DFT results

Fe2IrAl in F-43m
functional: r²SCAN
optical absorption per unit volume of a small spherical particle in water between 400 and 700 nm: 14 μm²/μm³
optical absorption per unit volume of a small spherical particle in water between 700 and 1350 nm: 5.5 μm²/μm³

HfFe₄Zn in F4̄3m
functional: r²SCAN
net magnetization: 1.43 μB/atom

Li2CmMo4PoO16 in P-4
functional: r²SCAN
6p-projected electron count per Po site in the occupied bands: 1.6
barycentre of the filled part of the Po 6p band referenced to the valence band edge E_v: -7.22 eV
2p-projected electron count per O site in the occupied bands: 4.8
barycentre of the filled part of the O 2p band referenced to the valence band edge E_v: -5.10 eV

NiCr₇O₁₂ in R3c
functional: r2SCAN+U
formation enthalpy: -2.19 eV atom⁻¹